r2SCAN predicts that the (011) face of La$_4$PtAu$_3$ intermetallic (Pmm2) (outermost layer La, subsurface La and Pt) has a vacuum work function of 2.73 eV.
r2SCAN predicts that the (110) face of copper iron tin sulfide Cu$_2$FeSnS$_4$ (P$\bar{4}$2m) (outermost layer S, subsurface 2 Cu) has a vacuum work function of 5.47 eV.